We ran TM on a (110) slab of Nb₄VC₅ (~9 Å thick ({321} of the parent cubic lattice), outermost Nb replaced by Cr) and found that its magnetic moment per atom is 0.08 Bohr magnetons per atom. We ran DFT (PBEsol) on a (010)-oriented surface of Ni₅Ge (Cmmm) (20.7-Å-thick slab) and found that its magnetic moment per atom is 0.16 Bohr magnetons per atom.